DFT results

* rock-salt YTe in Fm-3m, cubic, (100) surface plane: DFT (r2SCAN) electron work function 3.2 eV
* cubic Mo3Ir in Pm-3n, cubic, (111) surface plane: DFT (r2SCAN) electron work function 4.3 eV
* orthorhombic Fe5B2 in Cmmm, orthorhombic, (131) surface plane: r2SCAN+rVV10 electron work function 4.5 eV
* BaOsSi in P4/nmm, (001) surface: r2SCAN+rVV10 electron work function 2.3 eV
* tetragonal BaCdGa3 in I-4m2, tetragonal, (112) surface plane: DFT (r2SCAN) electron work function 3.6 eV
* tetragonal Cu2CdO4 in I41/a, tetragonal, (211) surface plane: r2SCAN+U+rVV10 electron work function 6.2 eV
* Co2RuGa in Fm-3m, (211) surface: DFT (r2SCAN) electron work function 4.4 eV
* orthorhombic Nb3BeC in Cmcm, orthorhombic, (011) surface plane: DFT (r2SCAN) electron work function 3.9 eV
* hexagonal Sr3CrS5 in P63/mcm, hexagonal, (11-20) surface plane: DFT (r2SCAN) electron work function 3.0 eV
* Ti4ON in P2/m, (20-1) surface: DFT (r2SCAN) electron work function 3.9 eV
* cubic ScMg2Zn in F-43m, cubic, (110) surface plane: DFT (r2SCAN) electron work function 3.9 eV
* TmIrSn in P-62m, (10-10) surface: DFT (r2SCAN) electron work function 3.7 eV
* monoclinic YBC in C2/m, monoclinic, (401) surface plane: DFT (r2SCAN) electron work function 3.5 eV
* Sc2RuZn3 in R-3m, (01-12) surface: DFT (r2SCAN) electron work function 3.7 eV
* BaRh2Ga3 in Cmcm, (010) surface: DFT (r2SCAN) electron work function 3.1 eV
* trigonal Mo2C in P-31m, trigonal, (0001) surface plane: DFT (r2SCAN) electron work function 5.1 eV [expt.: Mo2C (phase not stated): work function 4.74 eV]
* orthorhombic CsHg3Bi in Cmcm, orthorhombic, (100) surface plane: r2SCAN+rVV10 electron work function 3.6 eV
* orthorhombic ScZr2N3 in Immm, orthorhombic, (010) surface plane: DFT (r2SCAN) electron work function 1.9 eV
* cubic RuAuBe2 in Fm-3m, cubic, (111) surface plane: r2SCAN+rVV10 electron work function 5.0 eV
* orthorhombic YSe5 in Cmcm, orthorhombic, (021) surface plane: r2SCAN+rVV10 electron work function 5.7 eV
* omega-RhCu2Al7, (103) surface plane: DFT (r2SCAN) electron work function 4.2 eV
* tetragonal Fe2B in I4/mcm, tetragonal, (112) surface plane: DFT (r2SCAN) electron work function 4.0 eV [expt.: Fe2B (I4/mcm): work function 3.3 eV]
* monoclinic Sc3Te2S2 in C2/m, monoclinic, (001) surface plane: r2SCAN+rVV10 electron work function 4.5 eV
* tetragonal MnNiAl2 in P4/mmm, tetragonal, (101) surface plane: DFT (r2SCAN) electron work function 4.3 eV